Computed values

r²SCAN gives trigonal Ti$_{10}$CuSn$_7$ (P$\bar{3}$1m) a density of states at the Fermi energy including spin-orbit interaction of 0.67 per eV per atom. r²SCAN gives trigonal Mg$_3$Pt$_2$ (P$\bar{3}$m1) a density of states at the Fermi energy including spin-orbit interaction of 0.40 per eV per atom and a cohesive energy E$_c$ including the spin-orbit interaction of 3.80 eV atom⁻¹. r²SCAN gives tetragonal NiPd$_4$Au$_3$ (I4/mmm) a density of states at the Fermi energy including spin-orbit interaction of 0.61 per eV per atom. r²SCAN gives tetragonal La$_2$PtAu$_3$Ga$_4$ (P$\bar{4}$m2) a density of states at the Fermi energy including spin-orbit interaction of 0.48 per eV per atom. r2SCAN+rVV10 gives K3Ce3SnSe8 (R-3m) a density of states at the Fermi energy including spin-orbit interaction of 0.80 per eV per atom. r2SCAN+rVV10 predicts that tetragonal Sr$_8$ZnBi$_5$ (I$\bar{4}$) has a density of states at the Fermi energy including spin-orbit interaction of 0.16 per eV per atom. r²SCAN gives hexagonal ZrOsAs (P$\bar{6}$2m) a density of states at the Fermi energy including spin-orbit interaction of 0.60 per eV per atom. r²SCAN gives hexagonal MgHf$_2$Cu$_6$ (P6/mmm) a density of states at the Fermi energy including spin-orbit interaction of 0.58 per eV per atom and a cohesive energy E$_c$ including the spin-orbit interaction of 4.18 eV atom⁻¹. r²SCAN predicts that monoclinic YCu$_2$As$_2$O$_4$Te$_2$ (C2/m) has a density of states at the Fermi energy including spin-orbit interaction of 0.18 per eV per atom. r2SCAN+rVV10 gives monoclinic Ba$_{12}$RhAu$_5$ (C2/m) a density of states at the Fermi energy including spin-orbit interaction of 0.74 per eV per atom. r²SCAN predicts that NiPt12In3 (P4/mmm) has a density of states at the Fermi energy including spin-orbit interaction of 0.81 per eV per atom. r²SCAN predicts that Ti5Al2Sn (I4/mmm) has a density of states at the Fermi energy including spin-orbit interaction of 0.71 per eV per atom.